First-principles data

## Ca3Al3Sn2NbO14 (P321)
revTPSS results
conduction-band effective mass: 0.50 m₀

## C12H10I2CdN2O4 (P-1)
r²SCAN+D3(BJ) results
remark: doubtful
conduction-band effective mass: 3.96 m₀

## arsenic(II) sulfide (No. 15), at 4.5 GPa
DFT-r2SCAN results
remark: doubtful
conduction-band effective mass: 0.46 m₀

## Bi₂Sb₂SeTe₅ (No. 8)
r²SCAN+D3(BJ) results
conduction-band effective mass: 0.16 m₀

## C₂H₇N₃Se₂ (No. 2)
DFT (LDA) results
conduction-band effective mass: 1.97 m₀

## AlAg₂NaF₆ (No. 225), at 4.5 GPa
GLLB-SC results
conduction-band effective mass: 0.54 m₀

## C₂₈H₂₄N₂O₄S₄ (No. 2)
HSE06+D3(BJ) results
remark: doubtful: the cell isn't fully relaxed
conduction-band effective mass: 2.28 m₀

## CdPb4Te5 (I4/mmm)
HSEsol results
conduction-band effective mass: 0.16 m₀

## C₆H₁₀O₆ (No. 5), at 4 GPa
HSE06+D3 results
conduction-band effective mass: 5.76 m₀

## Al₄S₄SeTe (No. 12)
DFT-PBEsol results
conduction-band effective mass: 0.36 m₀

## C₆H₁₄N₂ (No. 14), (001) plane strained biaxially by +1.5%
r²SCAN+D3(BJ)-ATM results
conduction-band effective mass: 1.34 m₀

## ScOCl (Pmmn)
GLLB-SC results
conduction-band effective mass: 1.30 m₀

## Sr3In2O6 (I4/mmm), +1.5% biaxial strain in the (001) plane
DFT-r2SCAN results
conduction-band effective mass: 0.32 m₀

## silver hydrogen difluoride (No. 194), (0001) plane strained biaxially by +2.4%, remaining dimensions unchanged
GLLB-SC results
remark: doubtful: the differences between the cells may be largely numerical noise or rounding
conduction-band effective mass: 0.69 m₀

## Mg3P2O8 (Cmce), +2% biaxial strain in the (001) plane, other dimensions held
DFT-PBEsol results
conduction-band effective mass: 0.42 m₀

## MgSrBa₂Te₄ (No. 10)
DFT-HSE06 results
remark: doubtful
conduction-band effective mass: 0.38 m₀